Calculated properties

La<sub>2</sub>TiRuO<sub>6</sub> (space group P2<sub>1</sub>/c), (011) face by r²SCAN → surface energy per unit area 1.59 J/m²
Na<sub>2</sub>HfTeO<sub>6</sub> (space group P2<sub>1</sub>/c) by r²SCAN → density 6.33 g/cm³, energy above the lowest-energy combination of other phases -38 meV per atom, atomisation energy per atom 5.05 eV/atom
Mg<sub>9</sub>Zn<sub>2</sub>As<sub>4</sub>Te<sub>5</sub> (space group I-4m2) by HSE06 → computed E<sub>g</sub> (direct) 1.54 eV
tetragonal Cs₈PdI₆ (110) surface (space group I4/mmm) by r2SCAN+rVV10 → surface energy per unit area 0.22 J/m²